Relaxed structures from a DFT study of the aqueous cleavage of the Ge-Ge bond of Ge(OH)3-GeH3 (a cluster model of germanium) by OH⁻ with N(CH3)4⁺; 3 further explicit waters, its parts already together

They can include metastable forms and fragments. Learned potentials proposed many of the starting structures.

The reactants' complex (4 C, 2 Ge, 25 H, 1 N and 7 O atoms, singlet), relaxed in B3LYP-D4 in a continuum of water:
39
pbc="F F F"
O 0.782 -1.073 0.587
Ge -0.399 -2.043 -0.235
O 0.015 -3.815 -0.134
O -0.185 -1.634 -2.026
Ge -2.755 -1.854 0.379
O 2.628 0.231 -0.733
C -1.897 3.85 0.421
N -1.082 2.592 0.432
C -1.629 1.652 1.463
C -1.143 1.944 -0.919
C 0.343 2.923 0.762
O 2.522 -1.877 -2.542
O 2.804 -3.916 -0.637
O 2.817 -2.322 1.649
H 1.991 -1.855 1.289
H 0.973 -3.949 -0.325
H -0.832 -2.101 -2.579
H -3.394 -0.688 -0.394
H -2.881 -1.593 1.891
H -3.485 -3.162 0.023
H 3.384 0.257 -0.129
H -2.933 3.59 0.173
H -1.482 4.528 -0.335
H -1.845 4.307 1.416
H -1.025 0.737 1.453
H -2.669 1.424 1.208
H -1.572 2.14 2.443
H -2.187 1.694 -1.138
H -0.752 2.649 -1.661
H -0.532 1.036 -0.896
H 0.924 1.994 0.762
H 0.37 3.394 1.752
H 0.725 3.612 -0.001
H 1.537 -1.868 -2.508
H 2.747 -1.108 -1.968
H 2.774 -3.227 -1.343
H 2.929 -3.401 0.195
H 2.513 -2.817 2.424
H 1.898 -0.251 -0.221

The products' complex (4 C, 2 Ge, 25 H, 1 N and 7 O atoms, singlet), relaxed in B3LYP-D4 in a continuum of water:
39
pbc="F F F"
O -0.652 3.281 3.277
Ge -0.174 1.989 2.115
O -0.643 0.528 3.03
O -1.4 2.211 0.807
Ge -1.653 2.02 -3.148
O 1.453 2.063 1.565
C 0.581 -0.658 -0.759
N -0.415 -1.778 -0.764
C -0.766 -2.131 -2.178
C 0.177 -2.973 -0.08
C -1.653 -1.348 -0.035
O 1.919 2.621 -0.985
O 3.085 0.052 1.789
O 1.294 -1.412 3.187
H -0.485 4.167 2.919
H 0.072 -0.155 3.081
H -1.208 1.657 0.034
H -2.44 1.245 -2.079
H -0.801 1.04 -3.971
H -2.632 2.761 -4.076
H -0.735 3.047 -2.461
H 0.133 0.212 -1.251
H 0.831 -0.42 0.279
H 1.476 -0.984 -1.302
H 0.148 -2.449 -2.693
H -1.188 -1.243 -2.663
H -1.5 -2.945 -2.163
H 0.424 -2.695 0.95
H -0.562 -3.783 -0.093
H 1.082 -3.271 -0.623
H -1.376 -1.077 0.99
H -2.077 -0.482 -0.555
H -2.364 -2.182 -0.035
H 1.066 2.598 -1.444
H 1.697 2.416 -0.028
H 2.445 0.833 1.685
H 2.022 -0.951 2.69
H 1.622 -1.498 4.095
H 3.197 -0.304 0.895

An intermediate (4 C, 2 Ge, 25 H, 1 N and 7 O atoms, singlet), relaxed in B3LYP-D4 in a continuum of water:
39
pbc="F F F"
O -0.251 -2.15 3.027
Ge 0.497 -0.534 2.225
O 0.59 0.275 3.886
O -1.125 -0.359 1.377
Ge 2.441 -1.704 1.295
O -0.289 3.119 0.08
C -0.37 -1.824 -1.863
N -0.141 -0.494 -2.516
C 1.119 0.116 -1.979
C -0.014 -0.681 -3.998
C -1.3 0.411 -2.223
O 0.919 1.184 1.433
O -1.241 2.385 4.072
O -2.441 2.03 1.523
H 0.44 -2.663 3.471
H 0.341 -0.38 4.557
H -1.661 -1.14 1.583
H 1.995 -2.684 0.191
H 3.132 -2.53 2.404
H 3.478 -0.732 0.693
H -0.325 2.849 -0.849
H -0.456 -1.668 -0.782
H 0.484 -2.473 -2.088
H -1.295 -2.254 -2.265
H 1.952 -0.563 -2.193
H 1.008 0.256 -0.898
H 1.275 1.081 -2.474
H -0.939 -1.132 -4.373
H 0.148 0.301 -4.46
H 0.84 -1.34 -4.192
H -2.209 -0.043 -2.634
H -1.386 0.524 -1.137
H -1.11 1.382 -2.695
H 0.196 2.378 0.548
H 1.854 1.394 1.574
H -1.706 2.327 3.208
H -0.58 1.657 4.03
H -1.827 2.556 0.965
H -2.043 1.125 1.476

An intermediate (4 C, 2 Ge, 25 H, 1 N and 7 O atoms, singlet), relaxed in B3LYP-D4 in a continuum of water:
39
pbc="F F F"
O -0.139 4.114 -1.915
Ge 0.074 2.997 -0.548
O -1.286 1.831 -0.458
O -0.014 4.033 0.866
Ge 0.935 0.347 -3.318
O 1.634 2.142 -0.621
C 0.588 -1.188 0.482
N -0.358 -2.301 0.144
C 0.329 -3.285 -0.753
C -0.791 -2.987 1.404
C -1.56 -1.743 -0.558
O -1.892 0.959 2.112
O 2.48 1.193 1.83
O 0.288 2.437 3.008
H 0.039 3.678 -2.766
H -1.196 1.12 -1.116
H 0.097 3.505 1.709
H 1.275 -1.203 -3.499
H 1.154 0.729 -4.854
H -0.648 0.151 -3.449
H 1.61 1.533 -1.426
H 0.075 -0.482 1.143
H 1.463 -1.616 0.985
H 0.885 -0.688 -0.446
H 1.205 -3.683 -0.226
H 0.637 -2.766 -1.668
H -0.375 -4.092 -0.988
H -1.289 -2.252 2.047
H -1.483 -3.796 1.141
H 0.098 -3.391 1.903
H -2.053 -1.029 0.111
H -1.225 -1.24 -1.473
H -2.235 -2.571 -0.802
H -2.733 1.367 2.37
H -1.752 1.235 1.177
H 2.252 1.498 0.919
H 3.31 1.644 2.045
H 1.078 1.943 2.685
H -0.481 1.854 2.803
